Computed values

| compound | case | theory | remark | result |
|---|---|---|---|---|
| Cl/NH-terminated β-Si3N4(0001) (6.0 Cl nm⁻², 6.0 NH nm⁻²) | reaction Cl* + aniline → NHPh* + HCl, 10 Pa gas pressure, 1.50 nm² cell | transition-state theory on optB88-vdW//r2SCAN+rVV10 | r2SCAN+rVV10 missed its lab check on sticking probabilities | log10 of the site-normalised net rate (s⁻¹) at 150 °C, parallel reactions not considered -16.9; log10 of the site-normalised net rate (s⁻¹) at 250 °C, parallel reactions not considered -14.0; log10 of the site-normalised net rate (s⁻¹) at 350 °C, parallel reactions not considered -12.0; log10 of the site-normalised net rate (s⁻¹) at 450 °C, parallel reactions not considered -10.5 |
| pristine W(110) | reaction [C4H10O3P]H* + Hf(NEtMe)4 → [C4H10O3P]Hf(NEtMe)3* + HNEtMe (Hf(NEtMe)4 = tetrakis(ethylmethylamido)hafnium) at a full inhibitor layer of butylphosphonic acid (bound by BuPO3H2 → PC4H10O3* + ½ H2; 5.4 per nm²), 10 Pa gas pressure, 1.48 nm² cell | transition-state theory on rev-vdW-DF2//r2SCAN+rVV10 | not checked against measurements; from a constrained structure, not a true saddle; the final products' energy is unknown; with estimated vibrations | log10 of the site-normalised net rate (s⁻¹) at 150 °C, parallel reactions not considered -72.7; log10 of the site-normalised net rate (s⁻¹) at 250 °C, parallel reactions not considered -60.2; log10 of the site-normalised net rate (s⁻¹) at 350 °C, parallel reactions not considered -51.7 |
| methylated amorphous SiO2 (a model of SiOCH), with 2.8 Si-CH3 and 1.4 OH per nm² | reaction O-[C3H9Si]* + MoCl5 → O-MoCl4* + [C3H9Si]Cl at a full inhibitor layer of (dimethylamino)trimethylsilane (bound by SiMe3(NMe2) + H* → SiC3H9* + C2H7N; 0.7 per nm²), 1.45 nm² cell, gas at 10 Pa | transition-state theory on optB88-vdW//r2SCAN+rVV10 | not checked against measurements; one patch of a glass that a learned potential made; the slab may have a lower form; with estimated vibrations | log10 of the site-normalised net rate (s⁻¹) at 250 °C, parallel reactions not considered -12.2; log10 of the site-normalised net rate (s⁻¹) at 400 °C, parallel reactions not considered -9.7; log10 of the site-normalised net rate (s⁻¹) at 550 °C, parallel reactions not considered -8.0 |
| amorphous HfO2 with 6.7 OH per nm² | reaction O-H* + HfCpCl3 → O-Hf(C5H5)Cl2* + HCl (HfCpCl3 = trichloro(cyclopentadienyl)hafnium) at a full inhibitor layer of (dimethylamino)trimethylsilane (bound by SiMe3(NMe2) + H* → SiC3H9* + C2H7N; 2.5 per nm²), less one molecule per cell,, 1.19 nm² cell, gas at 10 Pa | transition-state theory on rev-vdW-DF2//r2SCAN+rVV10 | not checked against measurements; one patch of a glass that a learned potential made; with estimated vibrations | log10 of the site-normalised net rate (s⁻¹) at 150 °C, parallel reactions not considered -2.7; log10 of the site-normalised net rate (s⁻¹) at 250 °C, parallel reactions not considered -2.6; log10 of the site-normalised net rate (s⁻¹) at 350 °C, parallel reactions not considered -2.5 |
| clean TiN (100) facet | reaction [C4H9S]* + MoF6 → F* + [C4H9S]MoF5* at a full inhibitor layer of butanethiol (bound by BuSH → C4H9S* + ½ H2; 5.6 per nm²), 10 Pa gas pressure, 1.78 nm² cell | transition-state theory on rev-vdW-DF2//r2SCAN+rVV10 | not checked against measurements; from a constrained structure, not a true saddle; in the adsorbed product the ligand only bridges to the surface; its electronic state is in doubt; other bonds change too; the adsorbed precursor is ionized, so this holds only at about one per cell; the reference layer relaxed to a lower form; the top may be a constrained point on the way into the layer; with estimated vibrations | log10 of the site-normalised net rate (s⁻¹) at 250 °C, parallel reactions not considered -12.7; log10 of the site-normalised net rate (s⁻¹) at 400 °C, parallel reactions not considered -10.8; log10 of the site-normalised net rate (s⁻¹) at 550 °C, parallel reactions not considered -11.3 |
| amorphous Al2O3 with 7.2 OH/nm² | reaction O-[C3H9Si]* + MoOF4 → O-MoOF3* + [C3H9Si]F at a full inhibitor layer of (dimethylamino)trimethylsilane (bound by SiMe3(NMe2) + H* → SiC3H9* + C2H7N; 2.7 per nm²), 10 Pa gas pressure, 1.11 nm² cell | transition-state theory on rev-vdW-DF2//r2SCAN+rVV10 | not checked against measurements; an unconfirmed saddle; one patch of a glass that a learned potential made; the slab has a lower form; with estimated vibrations | log10 of the site-normalised net rate (s⁻¹) at 250 °C, parallel reactions not considered -6.4; log10 of the site-normalised net rate (s⁻¹) at 400 °C, parallel reactions not considered -5.3; log10 of the site-normalised net rate (s⁻¹) at 550 °C, parallel reactions not considered -4.5 |
| pristine Ru(0001) | reaction Hf(MeCp)2Me(OMe) → Hf(MeCp)2(OMe)* + Me* (Hf(MeCp)2Me(OMe) = methoxo(methyl)bis(methylcyclopentadienyl)hafnium) at a full inhibitor layer of butylphosphonic acid (bound by BuPO3H2 → PC4H10O3* + ½ H2; 5.7 per nm²), less one molecule per cell,, 10 Pa gas pressure, 1.57 nm² cell | transition-state theory on rev-vdW-DF2//r2SCAN+rVV10 | not checked against measurements; a surface atom is drawn up, over an unknown barrier; from a constrained structure, not a true saddle; its electronic state is in doubt; the final products' energy is unknown; the reference layer relaxed to a lower form; with estimated vibrations | log10 of the site-normalised net rate (s⁻¹) at 150 °C, parallel reactions not considered -90.2; log10 of the site-normalised net rate (s⁻¹) at 250 °C, parallel reactions not considered -73.8; log10 of the site-normalised net rate (s⁻¹) at 350 °C, parallel reactions not considered -62.7 |
| bare Mo(110) | reaction Mo(NtBu)2(NMe2)2 → Mo(NtBu)2(NMe2)* + NMe2* (Mo(NtBu)2(NMe2)2 = bis(tert-butylimido)bis(dimethylamido)molybdenum) at a full inhibitor layer of pyridine (bound by pyridine → C5H4N* + ½ H2; 4.6 per nm²), 1.54 nm² cell, gas at 10 Pa | transition-state theory on r2SCAN+rVV10 | not checked against measurements; from a constrained structure, not a true saddle; the final products' energy is unknown; with estimated vibrations | log10 of the site-normalised net rate (s⁻¹) at 150 °C, parallel reactions not considered -51.5; log10 of the site-normalised net rate (s⁻¹) at 250 °C, parallel reactions not considered -43.1; log10 of the site-normalised net rate (s⁻¹) at 350 °C, parallel reactions not considered -37.3 |